Computed values

r²SCAN+rVV10 run on KCuTe (space group P6_3/mmc, #194) finished: shear modulus μ = 23 GPa, elastic modulus = 56 GPa
r2SCAN meta-GGA run on scandium monosulfide (space group P6_3/mmc, #194), (10-10) surface plane finished: workfunction = 3.02 eV
r2SCAN meta-GGA run on LiPd2Be15 (space group R-3m, #166), (01-15) surface plane finished: surface energy per unit area = 2.17 J/m²
HSE06 hybrid DFT run on Tl2Ta3NbO11 (space group C2/c, #15) finished: calculated band-gap energy = 2.84 eV
r2SCAN meta-GGA run on Ba2NiO4 (space group I4/mmm, #139) finished: density = 6.48 g/cm³, energy relative to competing phases = 100 meV per atom, cohesive energy Ec = 4.96 eV atom⁻¹, DOS(EF) = 0.65 per eV per atom
r²SCAN+U run on Lu3BiMo2O12 (space group P2), (001) surface finished: surface energy per unit area = 1.45 J/m²
r2SCAN meta-GGA run on Li5Mg2AlP4 (space group I-42m, #121) (remark: without LO-TO splitting) finished: maximum zone-center phonon frequency (no LO-TO splitting) = 469 cm-1
r2SCAN meta-GGA run on LiZnInAsP (space group P3m1, #156) finished: electronic part of the relative permittivity at the r²SCAN level = 11.10
r²SCAN+U run on Mn3TiO8 (space group P-1, #2) finished: calculated minimum direct band gap = 1.51 eV
r²SCAN, from the optical spectrum run on Tb4HfAl15 (space group R-3m) finished: intraband plasma frequency = 3.98 eV
r2SCAN meta-GGA run on rhenium triboride (space group P-6m2, #187), (10-10) surface plane finished: surface energy per unit area = 3.11 J/m²
r2SCAN meta-GGA run on Sc3CoGa2Al9 (space group P4/mmm) finished: calculated band-gap energy = 0.00 eV